[DFT-r2SCAN] Mn11Si5 (Pm-3m), Al incorporated on the Si sublattice (AlSi) (site 1 of 3), 1 out of 10 (remark: doubtful): lattice constant a = 5.646 Å, mean distance from the doped site to its 8 nearest neighbours = 2.474 Å, change in volume per atom = 4.109 %
[DFT-HSE06] BaO (P63/mmc), (10-10) facet, 15.6 Å thick film: surface energy = 0.46 J/m²
[DFT-HSE06] GaAl2PAs2 (Immm), (001) facet, 11.3 Å thick film: calculated band gap = 0.00 eV
[optB88-vdW] Zr2NbPd (P4/mmm), (110) facet, 9.5 Å thick film: density of states within about 0.2 eV of the Fermi level = 1.290 states/eV per atom
[DFT (LDA)] MnAu6Ag2 (C2/m), (100) facet, 8.6 Å thick film (remark: doubtful): spin polarisation near the Fermi level = -7.36 %
[MVS] CaLaInGa (F-43m), (110) facet, 8.0 Å thick film (remark: doubtful: the cell's symmetry or starting geometry may have kept it from a lower structure): work function = 3.45 eV
[DFT-PBEsol] Cu9Zn2Ge (P4/mmm), Al incorporated on the Zn sublattice (AlZn), 1 out of 8: substitution energy = -0.51 eV
[HSE06+D3(BJ)] ordered Nb2Se0.25S0.75 (I4mm): formation energy = -0.83 eV per atom
[r2SCAN+SOC] ScHfPt6 (P4/mmm), neutral Hf-on-Sc antisite defect (HfSc), 32-atom simulation cell: density of states within about 0.4 eV of the Fermi level = 0.401 states/eV per atom
[DFT-r2SCAN] AlB2N2P (I-4m2): volume = 9.4 Å³ per atom
[DFT-HSE06] Mg2CdZn5O8 (P3m1), neutral Zn vacancy (site 1 of 5), 64-atom cell, from the pure elements (remark: doubtful: it includes the strain energy of another functional's geometry): formation energy = 6.70 eV
[DFT (LDA)] RbNaZnS2 (C2/c): calculated smallest direct gap = 2.028 eV
[SevenNet-l3i5 (machine-learned potential)] ordered W0.5Mo0.5SSe (P-6m2), vanadium incorporated on the W sublattice (next to 6 S), 1 out of 6 (remark: doubtful: it includes the strain energy of another functional's geometry): substitution energy = -0.17 eV
[vdW-DF-cx] LaYMg4Cd2 (P4/mmm): density of states within about 0.4 eV of the Fermi level = 0.447 states/eV per atom
[DFT (LDA)] LiHfZrN3 (C2/m) (remark: doubtful): electron effective mass = 0.63 electron masses
[DFT-PBEsol] SrLaAg2Ge2 (P-3m1), (11-20) facet, 4.5 Å thick film (remark: doubtful): density of states within about 0.2 eV of the Fermi level = 0.792 states/eV per atom
[PET-OMAD-S (machine-learned potential)] BaMgPb (P4/nmm): volume = 33.1 Å³ per atom
[DFT-PBEsol] LaCu6In6 (C2/m), Mn incorporated on the Cu sublattice (MnCu) (site 1 of 2), 1 out of 12: substitution energy = 0.70 eV
[DFT-r2SCAN] Hg8SeTe7 (P-42m): calculated gap between filled and empty levels = 0.000 eV
[DFT-r2SCAN] Y2CuAl3 (P3m1), (11-20) facet, 4.4 Å thick film: density of states within about 0.2 eV of the Fermi level = 0.792 states/eV per atom
[DFT-PBEsol] Cs2MnBr6, (111)-oriented slab, ~12 Å thick, indexed on the ordered crystal's axes, outermost Cs replaced by K: largest spin moment on one atom = 2.955 μB
[DFT-PBEsol] Ca2N (R-3m): density of states within about 0.4 eV of the Fermi level = 0.309 states/eV per atom
[r2SCAN+rVV10] CoAg2Al2 (I4mm), (100) facet, 11.8 Å thick film: density of states within about 0.2 eV of the Fermi level = 0.367 states/eV per atom, spin polarisation near the Fermi level = -12.61 %, largest spin moment on one atom = 1.822 μB
[DFT-PBEsol] Fr3Ag3Sb2 (R-3m): formation energy = -0.26 eV per atom
[DFT-HSE06] Ta2Nb2CN3 (P-3m1), O incorporated on the N sublattice (ON) (next to 6 Ta), with 8.33% oxygen: density of states within about 0.4 eV of the Fermi level = 0.266 states/eV per atom
[PET-OMat-S (machine-learned potential)] PtNi2Si4 (R-3m): formation energy = -0.47 eV per atom
[DFT-r2SCAN] Cr3Ge (Pm-3n), Mn incorporated on the Ge sublattice (MnGe), 1 out of 8 (remark: doubtful): net spin moment of the cell = 2.656 μB
[EAM (force field)] Ag7Cu3 (Amm2): lowest optical phonon at the zone centre (negative if imaginary) = 72.00 cm⁻¹
[PET-MAD-S 1.6 (machine-learned potential)] HgZn2S2Te (Imm2), (100) facet, 6.0 Å thick film: surface energy = 0.34 J/m²
[DFT-r2SCAN] RuInPb (Imma): density of states within about 0.4 eV of the Fermi level = 0.663 states/eV per atom
[DFT-r2SCAN] Ga3Al3PAs5 (P1), neutral As-site vacancy (VAs) (site 1 of 5), 24-atom simulation cell: mean outward shift of the defect site's first shell of neighbours = -0.148 Å, largest shift of a host atom = 0.639 Å
[DFT-PBEsol] CuAl2-type Fe2B, Al incorporated on the B sublattice (AlB), 1 out of 8 (remark: doubtful): net spin moment of the cell = 27.2 μB